Simulation summary

LAK on r2SCAN geometries gives a Zn atom (bonded to 4 O at 1.92 to 2.06 Å) in amorphous Ga-Zn mixed oxide with a molar Ga-to-Zn ratio of 1:5 (non-defective cell, melt-quench realization 4) (remark: such values missed their lab check; a learned potential made the glass) a ⁶⁷Zn NQCC (C_Q) of -13.6 MHz. LAK on r2SCAN geometries gives a Zn atom (bonded to 4 O at 1.94 to 2.03 Å) in amorphous Ga-Zn oxide (Ga:Zn = 1:2) (defect-free, quenched sample 4) (remark: such values missed their lab check; a learned potential made the glass; the sign means little, as η is near 1) a ⁶⁷Zn NQCC (C_Q) of 15.9 MHz. LAK on r2SCAN geometries predicts that a Zn atom (bonded to 4 O at 1.92 to 2.09 Å) in amorphous In-Zn mixed oxide with a molar In-to-Zn ratio of 1:5 (non-defective cell, melt-quench realization 3) (remark: such values missed their lab check; a learned potential made the glass) has a ⁶⁷Zn NQCC (C_Q) of -21.2 MHz. LAK on r2SCAN geometries predicts that a Zn atom (bonded to 4 O at 1.92 to 2.05 Å) (the higher in coupling of 2 such) in amorphous In-Zn mixed oxide with a molar In-to-Zn ratio of 1:2 (non-defective cell, melt-quench realization 5) (remark: such values missed their lab check; a learned potential made the glass) has a ⁶⁷Zn NQCC (C_Q) of 42.7 MHz. HSE06 on r2SCAN geometries predicts that a Zn atom (bonded to 4 O; 2.91 Å from the defect) at interstitial H (charge +1; as a hydroxyl; nearest metals Zn at 2.3 Å, Zn at 2.5 Å, In at 2.6 Å, In at 2.9 Å and Zn at 2.9 Å) in amorphous In-Zn mixed oxide with a molar In-to-Zn ratio of 1:3 (remark: such values missed their lab check; a learned potential made the glass; includes a lasting rearrangement of the glass; the sign means little, as η is near 1) has a ⁶⁷Zn NQCC (C_Q) of -18.4 MHz. LAK on r2SCAN geometries gives a Zn atom (bonded to 4 O at 1.93 to 1.97 Å) in amorphous oxide with a metal composition of In:Ga:Zn = 1:3:6 (non-defective cell, melt-quench realization 7) (remark: such values missed their lab check; a learned potential made the glass) a ⁶⁷Zn NQCC (C_Q) of 10.2 MHz.